Simulation summary

SevenNet-0 (machine-learned potential) gives a boron substitutional on sulfur (6-fold site) in hexagonal niobium sulfide Nb<sub>3</sub>S<sub>4</sub> (P6<sub>3</sub>/m) (substitution level 1/16) a substitution energy of 1.09 eV.
r²SCAN predicts that tetragonal Rh-Co-Al compound RhCoAl<sub>2</sub> (P4/mmm) (remark: doubtful) has a lattice constant a of 5.834 Å, a lattice constant c of 5.827 Å, a density of 7.229 g/cm³, a mean distance to the nearest neighbour of 2.508 Å and a mean distance from Rh to its 8 nearest neighbours of 2.539 Å.
r²SCAN predicts that Y6TaO12 (R-3) has a lattice constant a of 9.787 Å and a lattice constant c of 9.303 Å.
PET-OMat-S (machine-learned potential) predicts that tetragonal Ni-Au-Zn compound NiAu<sub>2</sub>Zn (P4mm) has a formation energy of -0.11 eV/atom.